Computed values

CaMg2Al2Se6 in #1
functional: PBEsol
remark: doubtful: the cell and its end members may not have kept one structure
ΔE_mix vs. R3 Mg3Al2Se6 and R3 Ca3Al2Se6: 19.49 meV/atom